Within DFT (r2SCAN), Ba₁₀SbP₇ (C2) is found to have a mean atomic volume of 34.1 Å³/atom.
InGaPSb (R3m) (uniaxial strain ε = +3.6% along [0001]) was studied in PET-OMat-S (machine-learned potential), where its total energy per atom referenced to zero strain equals 9.180 meV/atom and its uniaxial stress σ (positive in tension) equals 2.857 GPa.
CsCdP (P6₃/mmc) was studied in r2SCAN50, where its theoretical direct band gap equals 3.151 eV.
TaIrGe (P-62m) was studied in PET-OMat-S (machine-learned potential), where its E_f equals -0.38 eV per atom.
Within hybrid DFT (HSE06), La2AgIn3 (P3m1) is found to have a compression modulus of 58 GPa.
Within MACE-MPA-0 (machine-learned potential), Zr3Pd2Zn (P4mm) is found to have a mean atomic volume of 18.8 Å³/atom.
Within evGW0@PBEsol, CdGaAsS (R3m) (-2% biaxial strain in the (0001) plane) is found to have a theoretical direct band gap of 1.432 eV.
Sr2Au (Pnnm) (+2.4% biaxial strain in the (010) plane) was studied in DFT (r2SCAN), where its mean atomic volume equals 42.5 Å³/atom.
Ti₂Mo₂C₃N (Cmmm) was studied in PET-MAD-S 1.6 (machine-learned potential) (remark: without LO-TO splitting), where its highest optical phonon frequency at Γ equals 730 cm^-1.
GaAl₆BN₈ (P-4m2) (+1% equibiaxial strain in (001)) was studied in M06-HF, where its theoretical direct band gap equals 9.839 eV.
NaBeAs (P4/nmm) was studied in DFT (PBEsol), where its min. optical phonon freq. at Γ (imag. as negative) equals 101.6 cm^-1, its average electronic part of the relative permittivity equals 8.496 and its polarization-averaged long-wavelength refractive index equals 2.915.
Within PET-OMat-S (machine-learned potential), Al₃NPAs (Imm2) (remark: without LO-TO splitting) is found to have a highest optical phonon frequency at Γ of 503 cm^-1.